First-principles data

Task: estimate the r2SCAN+rVV10 result for an O vacancy near the interface of amorphous SiO2 on monolayer MoS2 (8.0 Å into the amorphous SiO2 from interface 1, total charge 0, reaction: Si-Si + a free H atom → Si• + H-Si, or a bridge of H) (remark: one path at one site in one model; may include a change elsewhere in the stack; the start is hardly a minimum; only H's modes are counted; not checked against measurements).
Answer: zero-point energy correction to the forward activation energy, with hydrogen -0.009 eV, ZPE(TS) − ZPE(initial state), D isotope -0.007 eV, zero-point shift of the backward barrier, protium -0.182 eV, ΔZPE of the reverse barrier with deuterium -0.128 eV, ΔE$_{ZPE}$ (reaction, H) 0.172 eV and ΔZPE of reaction for D 0.122 eV

Q: What does r2SCAN give for C trapped at a vacancy of B in TiB2 (P6/mmm) (C next to 3 B)?
A: The lowest of the three local vibrational mode energies of C (host atoms fixed) is 62 meV, the C LVM energy (middle of 3 modes, fixed host) is 82 meV and the highest C vibrational frequency ħω in the rigid-lattice approximation is 82 meV.

Task: estimate the r2SCAN-D4//ωB97X-D3(BJ) result for TiHCl$_{3}$ + H$_{2}$ → TiH$_{2}$Cl$_{2}$ + HCl (gas-phase protonolysis) (remark: the same calculation in ωB97M-V missed its lab check on transition metals' reaction enthalpies).
Answer: enthalpy of reaction at 298 K 200.4 kJ mol⁻¹

Q: What does RPBE//r2SCAN+rVV10 give for the ligand transfer F* + BCl3 → Cl* + BFCl2, which hands Cl to a top Al atom (originally bonded to 5 F) on α-AlF$_{3}$(11$\bar{2}$0) (in-plane supercell area: 1.39 nm2) (remark: r2SCAN+rVV10 missed its lab check on barriers; a lower path may exist)?
A: The E$_{a}$ from the adsorbed state is 0.32 eV, the transition state energy with respect to the separated reactants is 0.25 eV, the reverse activation energy from the adsorbed products is 0.05 eV and the maximum energy climb along the path through desorption, from any state to a later one is 0.32 eV.

Q: What does PBEsol on rescaled r2SCAN geometries give for O trapped at a vacancy of B in ZrB2 (P6/mmm) (O next to 1 B, including the vacancy's formation, O taken from O2 gas, removed B referred to the pure element) (remark: not checked against measurements)?
A: The E$_{sol}$ (no ZPE) is 1.47 eV and the impurity solution energy after r2SCAN zero-point correction is 1.52 eV.

Task: estimate the RPBE//r2SCAN+rVV10 result for the removal of one surface atom as SiI2(g) on initially bare Si(100), with buckled dimers (p(2×2)), after adsorbing 6.8 I per nm² (1.18 nm² cell) (remark: not checked against measurements; an upper bound).
Answer: removal energy at the easiest site found, with any ligands taken from the surface 2.84 eV

Q: What does r2SCAN+rVV10 on rescaled PBEsol geometries give for cubic Ni(401) (Fm$\bar{3}$m) (non-reconstructed, misoriented from the (100) plane) (remark: not checked against measurements)?
A: The work function φ is 4.72 eV.
As measured, Ni (fcc, Fm-3m) has a work function of 5 eV (photoelectric).

Q: What does r2SCAN+rVV10 give for the etch step (*O)2Si(OH)2 + H2O(g) → (*O)Si(OH)3 + *OH (H2O breaking the Si-O back bond, with a neighbouring group of the surface as the proton's relay; once the site has reacted with 1 H2O) on amorphous SiO2 with 1.4 free OH per nm² (at the Si that starts bonded to O at 1.61, O at 1.62, O at 1.63 and O at 1.63 Å, whose 1.63 Å bond breaks, 1.45 nm² cell) (remark: one patch of a glass that a learned potential made; one site of one small amorphous model; the surface is metastable, as it has a lower form)?
A: The calculated band gap of the thin slab before the reaction step, including surface states is 5.76 eV and the calculated post-reaction thin-slab bandgap (products adsorbed, surface states included) is 5.81 eV.

Q: What does r2SCAN+rVV10 give for a surface Si atom (bonded to 3 Ge, and to Zr of the adsorbate; level with the adsorbate-free surface's top heavy atom) beside the adsorbed product of the step Si-H* + ZrCl4 → Si-ZrCl3* + HCl on Si0.5Ge0.5(100)-(2×1), with one H on each dimer atom (coverage 0.82 per nm²) (remark: one random arrangement of the alloy; the product may have lower forms)?
A: The minimum Si–Ge bond length is 2.40 Å, the longest Si–Ge bond is 2.46 Å and the surface–adsorbate Si–Zr bond length is 2.67 Å.

Task: estimate the PBE0-D3(BJ)/SMD//B3LYP-D4 result for the aqueous cleavage of the Si-C bond of SiH-CH2 at a corner of the cage Si4(CH2)6, whose other corners bear H (a cluster model of SiC) by acid hydrolysis with H3O⁺ (dissociative mechanism, 3 additional explicit waters, etchant concentration 1 mol/L) (remark: this method missed its lab check; probably too high, as the hydronium must stay beside the bond).
Answer: ΔG‡ at 25 °C (maximum rise in G from the reactants or any prior minimum) 174.5 kJ mol⁻¹ and decadic logarithm of the Eyring–Polanyi rate per bond in s⁻¹ at 25 °C with etchant at 1 mol dm⁻³ -17.8

Q: What does PBEsol give for cubic ScN (scandium nitride) (Fm$\bar{3}$m) (sheared along [110] on (001), cell otherwise free to relax) (remark: past the first instability in r2SCAN)?
A: The Cauchy shear stress τ under 21% shear deformation is 27.7 GPa, the Cauchy shear stress τ under 24.5% shear deformation is 28.9 GPa, the Cauchy shear stress τ under 28% shear deformation is 28.7 GPa and the Cauchy shear stress τ under 31.5% shear deformation is 27.2 GPa.

Task: estimate the PBEsol ΔSCF on r2SCAN geometries result for a Ca–F defect pair ($\mathrm{Ca_{Al}}$–$\mathrm{F_{O}}$) in alpha-Al$_{2}$O$_{3}$ (R$\bar{3}$c) (charge -2, atom: Ca with 5 O at 2.11 to 2.42 Å and 1 F at 2.18 Å, part of the defect) (remark: such values missed their lab check, which had only other elements).
Answer: Ca 2p BE shift referenced to the calcium-on-aluminum defect with charge -1 -0.66 eV

Q: What does rev-vdW-DF2//r2SCAN+rVV10 give for the removal of one surface atom as SiO(g) on O-covered (0.6 per nm²) rearranged C54-TiSi$_{2}$(001), starting from the bare surface (in-plane supercell area: 1.57 nm2) (remark: not checked against measurements; a rebuilt layer, which a real surface needn't reach; an upper bound)?
A: The removal energy at the easiest site found, with any ligands taken from the surface is 3.85 eV.

Q: What does CCSD(T)//ωB97X-D3(BJ) give for the gas-phase dissociation Si(tBu)Cl3 → Si(tBu)Cl2 + Cl (remark: not checked against measurements)?
A: The bond dissociation energy at 0 K is 4.80 eV.

Task: estimate the LAK on r2SCAN geometries result for a Ga atom (neighbours O at 1.87, 1.90, 1.98, 2.00 and 2.09 Å; nearest metal In at 3.08 Å; 2.7 Å from the defect) at interstitial H (charge +1; as a hydroxyl; nearest metals Ga at 2.3 Å, In at 2.4 Å, In at 2.6 Å, Ga at 2.7 Å and In at 2.9 Å) in a-InGaO (In:Ga = 1:2) (remark: such values missed their lab check; a learned potential made the glass).
Answer: ⁷¹Ga C_Q 12.4 MHz and electric-field-gradient (EFG) asymmetry η 0.52

Task: estimate the r2SCAN+rVV10 result for the reaction O-H* + Y(MeCp)3 → O-Y(MeCp)2* + MeCpH (first ligand exchange) on OH-covered bixbyite Y$_{2}$O$_{3}$(111), bridging OH site density 3.1 per nm² (1.94 nm² simulation cell).
Answer: Y–O distance for the bond formed in the reaction, in the product 2.05 Å

Q: What does ωB97M-V//ωB97X-D3(BJ) give for the homogeneous gas reaction in which Pt(CH$_{3}$)$_{2}$ oxidatively adds HF to afford PtH(CH$_{3}$)$_{2}$F (remark: this method missed its lab check on transition metals' reaction enthalpies)?
A: The enthalpy of reaction at 298 K is -23.0 kJ mol⁻¹, the free enthalpy of reaction Δ$_{r}$G at 100 °C and 1 bar is 25.3 kJ mol⁻¹, the free enthalpy of reaction Δ$_{r}$G at 200 °C and 1 bar is 38.6 kJ mol⁻¹, the free enthalpy of reaction Δ$_{r}$G at 300 °C and 1 bar is 52.0 kJ mol⁻¹ and the free enthalpy of reaction Δ$_{r}$G at 400 °C and 1 bar is 65.3 kJ mol⁻¹.

Task: estimate the harmonic transition-state theory on r2SCAN+rVV10//rev-vdW-DF2 result for the reaction Rh(CH2CHCH2)(CO)2* → Rh(CO)2* + CH2CHCH2* on Si-terminated MnP-type RhSi(011) (axes b < a < c) precovered with 20.2 Rh per nm² (1.58 nm² cell) (remark: the same calculation in rev-vdW-DF2 missed its lab check on clean surfaces' barriers; an adsorbed state may be short-lived; it may split as it lands; the surface itself rearranges; may be too fast, as any rise to the separated fragments isn't counted).
Answer: base-10 logarithm of the forward reaction rate constant in s⁻¹ at 200 °C 11.5, base-10 logarithm of the forward reaction rate constant in s⁻¹ at 300 °C 12.0 and base-10 logarithm of the forward reaction rate constant in s⁻¹ at 400 °C 12.3

Task: estimate the PBEsol ΔSCF on HSE06 geometries result for an O atom (bonded to 2 Si at 1.64 to 1.66 Å with an angle of 161°; 2.6 Å from the defect's centre; 2.9 Å into the amorphous SiO2 from the interface) at an O vacancy (charge 0; 2.2 Å into the amorphous SiO2 from the interface) in a stack of SiO$_{2}$ on Si$_{0.5}$Ge$_{0.5}$(001) biaxially strained to the Si lattice constant (remark: atoms' shifts narrowly missed their lab check; one small model of the interface; the alloy is an ordered stand-in).
Answer: O 1s BE shift vs. the same atom without the defect -0.32 eV, initial-state part of the defect-induced O 1s BE shift (same atom, with vs. without the defect) -0.02 eV and O 1s chemical shift due to final-state effects, relative to the same atom in the defect-free system -0.30 eV

Task: estimate the rev-vdW-DF2//r2SCAN+rVV10 result for the reaction N(surface) + 3 HBr(g) → 3 Br(surface) + NH3(g) on restructured bare (0001)-oriented beta-Si$_{3}$N$_{4}$ surface after exchanging 2.0 × 10¹⁴ N atoms/cm² for 3 Br apiece (in-plane supercell area: 1.50 nm2) (remark: not checked against measurements; a rebuilt layer, which a real surface needn't reach; its edge-sharing tetrahedra may be unusually reactive).
Answer: ΔE$_{r}$ averaged over coverage from 0 to this value -6.85 eV and mean ΔE$_{rxn}$ from 1.3 nm⁻² up to this coverage -7.46 eV

Q: What does PBEsol ΔSCF on r2SCAN+rVV10 geometries give for a C atom (in C4H10AlO; bonded to 3 H and Al) of the adsorbed product of the step AlMe2(OiPr) → AlMe(OiPr)* + Me* on bare Al(111) (coverage 0.91 per nm²) (remark: not checked against measurements; the product may have lower forms; the hole is probably overscreened in this small cell)?
A: The C 1s core-level shift vs. C bonded to 3 H and Al in gaseous AlMe2(OiPr) (adsorbate-free surface work function added) is -1.50 eV.

Q: What does rev-vdW-DF2//r2SCAN+rVV10 give for the reaction Mg* + 2 F* + 2 HI(g) → Mg vacancy + MgI2(g) + 2 HF(g) at a top Mg atom (originally bonded to 5 F) on (110) surface of MgF$_{2}$ (in-plane supercell area: 1.58 nm2) (remark: r2SCAN+rVV10 missed its lab check on which materials etch)?
A: The overall ΔE per removed atom is 5.06 eV.

Q: What does LAK on r2SCAN geometries give for an In atom (with a share of the trapped electrons; neighbours O at 2.14, 2.14, 2.14 and 2.61 Å; nearest metal In at 2.86 Å; 1.62 Å from the defect) at an O vacancy with one H 2.6 Å away (charge -1; as H on metal; the missing O was bonded to 2 In and 2 Zn; the metals nearest to the vacant site are In at 1.6 Å, In at 2.0 Å, Zn at 2.2 Å, Zn at 2.3 Å and Ga at 3.4 Å) in a-InGaZnO$_{4}$ at a low density of 5.24 g/cm³ (remark: such values missed their lab check, which had only other elements; a learned potential made the glass; metals trap two of the electrons, and in HSE06 such forms are almost never as stable as charge +1)?
A: The C_Q (e²qQ/h) of ¹¹⁵In is -350 MHz and the electric-field-gradient (EFG) asymmetry η is 0.36.

Q: What does PBEsol on r2SCAN geometries give for the recoil ejection of TiO from the surface of initially bare TiN(100), then modified (N replaced by 2 O: 11.2 per nm²) (kick along the outward normal to the group TiO as a whole with ligands that it shared with its neighbours, which has 4 Ti-O and 2 O-Ti bonds to the surface and whose Ti lies 0.44 Å below the highest atom, 0.71 nm² cell at 0 K) (remark: not checked against measurements)?
A: The E$_{removal}$ (neutral TiO to infinite separation, unrelaxed) is 11.41 eV.

Task: estimate the r2SCAN+rVV10 result for monoclinic (P21/c) HfO2 with Sc on 12.5% of the cation sites and compensating vacancies on 3.12% of the O sites (clamped to the polar phase's (001) plane at -2% biaxial strain, in its own lowest orientation, one quasi-random Hf28Sc4O62 cell) (remark: not checked against measurements).
Answer: relative energy with respect to the ferroelectric Pca2_1 film -25.7 meV per formula unit

Q: What does rev-vdW-DF2 give for the step MoBr$_{4}$* + B* → MoBr$_{3}$* + BBr* on Mo(110) with a preadsorbed B coverage of 23.2 nm⁻² (periodic surface cell of 1.12 square nanometres) (remark: this method missed its lab check on clean surfaces' barriers; the path may rise further; only an estimate, as no saddle converged)?
A: The activation energy relative to the separately adsorbed reactants is 0.61 eV.

Q: What does RPBE give for an ordered alloy with manganese at a site fraction x = 1/16 on the tungsten sublattice of W (Im$\bar{3}$m) (charge-neutral W$_{15}$Mn cell with Pm-3m symmetry, uniaxial tensile loading along [100], all other stress components relaxed to zero)?
A: The tensile stress (true) at 15% extension is 24.8 GPa, the tensile stress (true) at 16.2% extension is 24.6 GPa and the tensile stress (true) at 17.5% extension is 23.7 GPa.

Q: What does r2SCAN give for C on Si's site next to C on Si's site in 3C-SiC (F-43m) (3C polytype, charge +1, Cs symmetry, local vibrational mode: the 5th highest of 5, mainly a stretch of C-C, in a phonon gap) (remark: its lab check passed, but had no case like this)?
A: The ¹²C→¹³C isotope shift of the harmonic frequency with both defect C atoms substituted is -2.3 cm-1.

Q: What does r2SCAN give for a Si–Sn defect pair ($\mathrm{Si_{Zn}}$–$\mathrm{Sn_{Zn}}$) in wurtzite OZn (P6$_{3}$mc) (charge +2, Cs symmetry, local vibrational mode: the 4th highest of 6, mostly of atoms other than the defect's Si)?
A: The modal KE fraction (O neighbour, 1.67 Å from defect Si) is 0.39, the fraction of the mode's kinetic energy on an O atom 1.66 Å from the defect's Si (larger fraction of 2 such atoms) is 0.24, the fractional contribution to the mode's kinetic energy from the smaller contributor of 2 oxygen atoms 1.66 Å from the defect's silicon is 0.21, the fractional contribution of the defect's silicon atom to the kinetic energy of the mode is 0.08 and the modal KE fraction (O neighbour, 1.62 Å from defect Si) is 0.07.

Task: estimate the r2SCAN result for Se replacing O ($\mathrm{Se_{O}}$) in monoclinic O$_{2}$Zr (P2$_{1}$/c) (oxygen site having 3 zirconium neighbours, mean distance 2.09 Å, excess of spin-up over spin-down worth 1 μB at charge +1 and 0 μB at charge 0) (remark: it has rearranged away from the named sites; one charge is never the lowest (negative U); this method missed its lab check).
Answer: trap level E$_{t}$ − E$_{v}$ (0/1+) 1.32 eV and trap depth E$_{c}$ − E$_{t}$ (0/1+) 2.83 eV

Q: What does ωB97M-V/SMD//B3LYP-D4 give for the first intermediate in the aqueous cleavage of the Si-O bond of Si(OSiH3)(OH)2-OSiH3 (a cluster model of SiO2) by water (6 further explicit waters, in pure water, associative path; at this point: adduct)?
A: The Wiberg bond order (WBO) of the silicon–oxygen bond to the leaving group is 0.51, the intrinsic atomic orbital partial charge on the central silicon atom is 1.85 e and the q$_{IAO}$(leaving O) is -1.01 e.

Q: What does HSE06 on r2SCAN geometries give for an O atom (bonded to 3 Ga; 2.73 Å from the defect) at an O vacancy (charge 0; the missing O was bonded to 2 Ga and 1 Zn; nearest metals Ga at 1.6 Å, Ga at 1.7 Å, Zn at 2.7 Å, Ga at 3.4 Å and Zn at 3.5 Å) in amorphous In-Ga-Zn oxide (In:Ga:Zn = 2:3:1) (remark: such values missed their lab check; a learned potential made the glass)?
A: The NQCC C_Q for ¹⁷O is 5.68 MHz.